Computed values

Compound	Theory	Remark	Result
bilayer with SnO on top of SnS2	r2SCAN+rVV10 with HSE06 band edges	-	conduction band discontinuity ΔE_c (positive if higher in SnO) 2.71 eV
InGaO3 (11-20)/SrS (100) heterojunction	r2SCAN+rVV10 with HSE06 band edges	-	valence band discontinuity ΔE_v (positive if higher in InGaO3) -0.931 eV; conduction band discontinuity ΔE_c (positive if higher in InGaO3) -1.05 eV
GaN/In0.25Al0.6875Ga0.0625N on GaN(10−10)	HSE06 with spin–orbit coupling	-	calculated energy gap of In0.25Al0.6875Ga0.0625N 3.55 eV
monolayer MoSe2 on graphite	r2SCAN+rVV10	-	unrelaxed interfacial cleavage energy 0.327 J m⁻²; height of the monolayer above the substrate surface 3.54 Å; contact work function 4.30 eV; vacuum level shift on adding the 2D layer 0.218 eV
Sn (100) on LiYF4 (112)	r2SCAN+rVV10	this method failed a lab check: a work of adhesion's change between two substrates	ideal work of separation 0.290 J m⁻²; W_adh (upper limit 2 × metal surface energy) 0.292 J m⁻²; contact angle (CA) 121 degrees
Ge0.875Sn0.125/Si0.78125Ge0.125Sn0.09375 on Ge0.96875Sn0.03125(001)	HSE06 with spin–orbit coupling	-	valence band discontinuity ΔE_v (positive if higher in Ge0.875Sn0.125) 0.553 eV; calculated energy gap of Si0.78125Ge0.125Sn0.09375 0.549 eV
bilayer with GaSe on top of SnS	r2SCAN+rVV10 with HSE06 band edges	this method failed a lab check: barrier for holes	valence band discontinuity ΔE_v (positive if higher in SnS) 1.27 eV
Ir3Ti deposited on SiO2	DFT-r2SCAN	a learned potential made the glass	effective work function 4.45 eV; metal work function after separation from the dielectric 4.35 eV; work of separation with slabs frozen at the interface geometry 1.14 J m⁻²
Al (110)/Rb2S (110) interface, coincidence cell 3	r2SCAN+rVV10	this method failed a lab check: work of separation	ideal work of separation 0.765 J m⁻²
Al0.6P0.4O1.9/GaN heterojunction	dielectric-dependent PBE0	a learned potential made the glass	calculated electronic band gap of the insulating layer 8.62 eV
Nb3Ge (111)/CsICl2 (01-12) interface	r2SCAN+rVV10	this method failed a lab check: work of separation	ideal work of separation 2.34 J m⁻²
HgCdTe2 (100) [zincblende (110)]/Si (100) heterojunction, coincidence cell 4	r2SCAN+rVV10 with HSE06 band edges	-	valence band discontinuity ΔE_v (positive if higher in HgCdTe2) -0.199 eV; conduction band discontinuity ΔE_c (positive if higher in HgCdTe2) -0.883 eV